Simulation summary

At the r2SCAN+rVV10 level, BaTi3SbAs3 (#69) shows a crystal density of 5.99 g/cc, an energy above the lowest-energy combination of other phases of 87 meV atom⁻¹, a cohesive energy per atom of 4.65 eV/atom and an electronic density of states at the Fermi level N(E_F) of 0.44 per eV per atom. According to r2SCAN, PaPt3 (#221) has a crystal density of 18.74 g/cc, an energy above the lowest-energy combination of other phases of 175 meV atom⁻¹, a cohesive energy per atom of 6.73 eV/atom and an electronic density of states at the Fermi level N(E_F) of 1.45 per eV per atom. According to r2SCAN+rVV10, NbCl5 (#12) has a crystal density of 2.88 g/cc, an energy above the lowest-energy combination of other phases of -195 meV atom⁻¹ and a cohesive energy per atom of 3.80 eV/atom. Experimentally, it has a density of 2.78 g/cm³ (monoclinic, single crystal). According to r2SCAN, Li2ZnMo2O8 (#146) has an E_form of -2.13 eV/atom. According to r2SCAN+rVV10, the Sb2SeBr4(010) surface (#1) has a surface energy per unit area of 0.23 J/m². According to r2SCAN, CuS (#166) has a crystal density of 4.54 g/cc, an energy above the lowest-energy combination of other phases of 110 meV atom⁻¹, a cohesive energy per atom of 3.61 eV/atom and an electronic density of states at the Fermi level N(E_F) of 0.63 per eV per atom. As measured, CuS (P63/mmc) has a cohesive energy of 670.2 kJ/mol (298 K). As measured, CuS (covellite, P63/mmc) has a density of 4.68 g/cm³ (specific gravity). At the r2SCAN level, HoCd2NbO6 (#4) shows an ionisation energy of a hydrogen-like donor of 17.9 meV, an a_B* of a hydrogen-like donor of 16.3 Å and a static relative permittivity ε_r screening a point charge of 24.7. At the r2SCAN level, Lu2Ni17 (#194) (elements: metals) (remark: another defect is cheaper) shows a lowest antisite pair formation energy of 2.50 eV. According to r2SCAN, PrPdSb (#194) has an E_form of -1.20 eV/atom. At the r2SCAN level, HfZrTiSi4SbSe (#63) shows a K_0 of 78 GPa. At the r2SCAN+rVV10 level, Cs3Ta18W12Sn2Sb4 (#12) shows a crystal density of 13.16 g/cc, an energy above the lowest-energy combination of other phases of 78 meV atom⁻¹, a cohesive energy per atom of 7.08 eV/atom and an electronic density of states at the Fermi level N(E_F) of 0.61 per eV per atom. At the r2SCAN level, Mg3(SO4)2(SeO4) (#141) shows a magnetic moment per atom of 0.00 μ_B/atom. According to r2SCAN, Ag has an E_form of 0.00 eV/atom. At the r2SCAN+rVV10 level, Zr2C (#164) shows a K_0 of 121 GPa. At the HSE06 level, TlMg7RhSn15O40 (#1) shows a V/N of 13.0 Å³ per atom. According to r2SCAN+rVV10, Sr2Pb6La4V5S22 (#2) (orbitals: La Pb S Sr V) has a proportion of sulfur s states at the top of the valence band of a free-standing single layer of 0.00 %, a monolayer VBM S(p) fraction of 71 %, a proportion of strontium s states at the top of the valence band of a free-standing single layer of 0.00 %, a Sr d character at the valence band maximum of the free-standing monolayer of 1 %, a proportion of vanadium s states at the top of the valence band of a free-standing single layer of 0.00 % and a V d character at the valence band maximum of the free-standing monolayer of 0.00 %.